[DFT-r2SCAN] ScMgIn [P-62m]: calculated density = 4.46 g cm⁻³, energy above the convex hull of competing phases = 18 meV atom⁻¹, E_coh per atom = 3.08 eV per atom, density of states at the Fermi energy = 0.17 per eV per atom
[linear response in PBEsol] antifluorite Ir2P: electron-phonon coupling strength = 0.25
[DFT-r2SCAN] Na3Ir4Ge4 [I-43m]: cell volume per atom = 19.4 Å^3/atom
[r²SCAN with independent particles and HSE06's gap] cubic Cs2PdBr6, gap: HSE06, wavelength: 589, thickness: 500: independent-particle electronic dielectric constant = 4.71